DFT results

According to HSE06, SiO2 [#139] has a theoretical band gap of 7.26 eV. When SiO2 (amorphous, fused silica) is measured, the band gap is 9.0 eV (298 K).
At the HSE06 level, SrGaOsO5 [#15] shows a theoretical band gap of 2.50 eV.
At the HSE06 level, BiAlO3 [Pmc21] shows a theoretical band gap of 3.60 eV.
According to r²SCAN+rVV10, CsAcVS4 [#11] has a theoretical band gap of 0.31 eV.
At the HSE06 level, CaMn3Sn4O12 [#204] shows a theoretical band gap of 1.83 eV.
At the HSE06 level, NaH3As2O7 [C2/m] shows a theoretical band gap of 5.51 eV.
According to HSE06, BaCe4S8 [#12] has a theoretical band gap of 1.03 eV.
At the r²SCAN+rVV10 level, YIn2AlS6 [C2/c] shows a theoretical band gap of 2.12 eV.
According to HSE06, Sr2Fe2Si2C [#12] has a theoretical band gap of 0.00 eV.
At the HSE06 level, BaMnGe2Cl8 [P-1] shows a theoretical band gap of 3.84 eV.
At the r2SCAN level, CaLaRhPt [#38] shows a theoretical band gap of 0.00 eV.
According to HSE06, Zr2Ni2Si3 [#63] has a theoretical band gap of 0.00 eV.